First-principles data

- Sr$_{3}$Ce$_{2}$HfAs$_{6}$ (C2/m): r2SCAN+rVV10 shifted to the HSE06 gap refractive index in the long-wavelength limit 3.73, ε$_{∞}$ 13.9, index of refraction n for 589 nm light 2.97, long-wavelength birefringence 0.493, birefringence at a wavelength of 589 nm 0.198, direct absorption edge (α = 1 μm⁻¹) 1.24 eV
- Pr$_{2}$Ta$_{3}$O$_{8}$Se$_{2}$ (Pnnm): r2SCAN shifted to the HSE06 gap refractive index in the long-wavelength limit 2.41, ε$_{∞}$ 5.79, index of refraction n for 589 nm light 2.56, long-wavelength birefringence 0.215, birefringence at a wavelength of 589 nm 0.386, direct absorption edge (α = 1 μm⁻¹) 2.36 eV
- Cs2PtTeO6 (P-3m1): r2SCAN shifted to the HSE06 gap refractive index in the long-wavelength limit 1.87, ε$_{∞}$ 3.50, index of refraction n for 589 nm light 1.91, long-wavelength birefringence 0.292, birefringence at a wavelength of 589 nm 0.327, Abbe number (ν$_{d}$) 29
- Li2CaTa2O7 (Cmcm): r2SCAN shifted to the HSE06 gap refractive index in the long-wavelength limit 2.00, ε$_{∞}$ 3.99, index of refraction n for 589 nm light 2.04, long-wavelength birefringence 0.040, birefringence at a wavelength of 589 nm 0.038, Abbe number (ν$_{d}$) 32
- Ba$_{4}$HfRu$_{3}$O$_{12}$ (R$\bar{3}$m): r2SCAN shifted to the HSE06 gap refractive index in the long-wavelength limit 2.85, ε$_{∞}$ 8.11, index of refraction n for 589 nm light 2.03, long-wavelength birefringence 1.155, birefringence at a wavelength of 589 nm 0.234, direct absorption edge (α = 1 μm⁻¹) 1.43 eV
- Na$_{3}$CeBr$_{6}$ (C2): r2SCAN+U shifted to the HSE06 gap refractive index in the long-wavelength limit 1.62, ε$_{∞}$ 2.63, index of refraction n for 589 nm light 1.64, long-wavelength birefringence 0.016, birefringence at a wavelength of 589 nm 0.017, Abbe number (ν$_{d}$) 50
- β-cadmium uranate: r2SCAN shifted to the HSE06 gap refractive index in the long-wavelength limit 2.11, ε$_{∞}$ 4.47, index of refraction n for 589 nm light 2.18, long-wavelength birefringence 0.264, birefringence at a wavelength of 589 nm 0.299, Abbe number (ν$_{d}$) 24
- Ga$_{3}$SiCN$_{3}$ (Pm): r2SCAN shifted to the HSE06 gap refractive index in the long-wavelength limit 2.28, ε$_{∞}$ 5.18, index of refraction n for 589 nm light 2.34, long-wavelength birefringence 0.037, birefringence at a wavelength of 589 nm 0.042, Abbe number (ν$_{d}$) 30
- Rb$_{2}$KUCl$_{8}$ (P2/m): r2SCAN+U shifted to the HSE06 gap refractive index in the long-wavelength limit 1.64, ε$_{∞}$ 2.68, index of refraction n for 589 nm light 1.81, long-wavelength birefringence 0.044, birefringence at a wavelength of 589 nm 0.179, direct absorption edge (α = 1 μm⁻¹) 2.13 eV
- AgAuS$_{4}$ (P2/c): r2SCAN shifted to the HSE06 gap refractive index in the long-wavelength limit 3.33, ε$_{∞}$ 11.1, index of refraction n for 589 nm light 3.67, long-wavelength birefringence 0.917, birefringence at a wavelength of 589 nm 1.422, direct absorption edge (α = 1 μm⁻¹) 1.57 eV
- YSiBO$_{5}$ (P3$_{1}$21): r2SCAN shifted to the HSE06 gap refractive index in the long-wavelength limit 1.75, ε$_{∞}$ 3.07, index of refraction n for 589 nm light 1.77, long-wavelength birefringence 0.001, birefringence at a wavelength of 589 nm 0.002, Abbe number (ν$_{d}$) 68
- MgIn$_{2}$GeN$_{4}$ (I$\bar{4}$2m): r2SCAN shifted to the HSE06 gap refractive index in the long-wavelength limit 2.35, ε$_{∞}$ 5.52, index of refraction n for 589 nm light 2.61, long-wavelength birefringence 0.032, birefringence at a wavelength of 589 nm 0.008, direct absorption edge (α = 1 μm⁻¹) 1.97 eV
- CsNaSiF6 (P312): r2SCAN shifted to the HSE06 gap refractive index in the long-wavelength limit 1.34, ε$_{∞}$ 1.81, index of refraction n for 589 nm light 1.35, long-wavelength birefringence 0.000, birefringence at a wavelength of 589 nm 0.001, Abbe number (ν$_{d}$) 110
- BaCeCuTeS$_{2}$ (Cmcm): r2SCAN+rVV10 shifted to the HSE06 gap refractive index in the long-wavelength limit 2.39, ε$_{∞}$ 5.70, index of refraction n for 589 nm light 2.53, long-wavelength birefringence 0.099, birefringence at a wavelength of 589 nm 0.127, direct absorption edge (α = 1 μm⁻¹) 2.83 eV
- C9H12N2O5 (P21): r2SCAN+rVV10 shifted to the HSE06 gap refractive index in the long-wavelength limit 1.74, ε$_{∞}$ 3.03, index of refraction n for 589 nm light 1.79, long-wavelength birefringence 0.096, birefringence at a wavelength of 589 nm 0.095, Abbe number (ν$_{d}$) 19
- Li2PdO3 (C2/m): r2SCAN shifted to the HSE06 gap refractive index in the long-wavelength limit 2.44, ε$_{∞}$ 5.94, index of refraction n for 589 nm light 2.59, long-wavelength birefringence 0.164, birefringence at a wavelength of 589 nm 0.192, Abbe number (ν$_{d}$) 12
- BaAc$_{2}$NpN$_{5}$ (Immm): r2SCAN shifted to the HSE06 gap refractive index in the long-wavelength limit 2.86, ε$_{∞}$ 8.17, index of refraction n for 589 nm light 3.38, long-wavelength birefringence 0.146, birefringence at a wavelength of 589 nm 0.141, direct absorption edge (α = 1 μm⁻¹) 1.69 eV
- NaBa$_{2}$AcSe$_{4}$ (P2/m): r2SCAN+rVV10 shifted to the HSE06 gap refractive index in the long-wavelength limit 2.24, ε$_{∞}$ 5.03, index of refraction n for 589 nm light 2.39, long-wavelength birefringence 0.054, birefringence at a wavelength of 589 nm 0.065, direct absorption edge (α = 1 μm⁻¹) 2.90 eV
- C$_{7}$H$_{13}$NO$_{2}$ (P$\bar{1}$): r2SCAN+rVV10 shifted to the HSE06 gap refractive index in the long-wavelength limit 1.61, ε$_{∞}$ 2.61, index of refraction n for 589 nm light 1.63, long-wavelength birefringence 0.089, birefringence at a wavelength of 589 nm 0.095, Abbe number (ν$_{d}$) 68
- SiCCl$_{3}$F$_{3}$ (C2/m): r2SCAN+rVV10 shifted to the HSE06 gap refractive index in the long-wavelength limit 1.57, ε$_{∞}$ 2.47, index of refraction n for 589 nm light 1.59, long-wavelength birefringence 0.077, birefringence at a wavelength of 589 nm 0.081, Abbe number (ν$_{d}$) 57
- PtGeS$_{4}$ (P2/m): r2SCAN+rVV10 shifted to the HSE06 gap refractive index in the long-wavelength limit 3.14, ε$_{∞}$ 9.87, index of refraction n for 589 nm light 3.75, long-wavelength birefringence 0.355, birefringence at a wavelength of 589 nm 0.386, direct absorption edge (α = 1 μm⁻¹) 2.17 eV
- Np$_{2}$H$_{2}$Br$_{3}$Cl (P3m1): r2SCAN+rVV10 shifted to the HSE06 gap refractive index in the long-wavelength limit 2.07, ε$_{∞}$ 4.29, index of refraction n for 589 nm light 2.15, long-wavelength birefringence 0.105, birefringence at a wavelength of 589 nm 0.137, Abbe number (ν$_{d}$) 15
- Na$_{2}$RaU$_{2}$O$_{7}$ (I4/mmm): r2SCAN+U shifted to the HSE06 gap refractive index in the long-wavelength limit 1.95, ε$_{∞}$ 3.79, index of refraction n for 589 nm light 1.99, long-wavelength birefringence 0.033, birefringence at a wavelength of 589 nm 0.030, Abbe number (ν$_{d}$) 31
- RaCu$_{3}$O$_{4}$ (Cmmm): r2SCAN shifted to the HSE06 gap refractive index in the long-wavelength limit 2.21, ε$_{∞}$ 4.87, index of refraction n for 589 nm light 2.39, long-wavelength birefringence 0.623, birefringence at a wavelength of 589 nm 0.865, Abbe number (ν$_{d}$) 6.9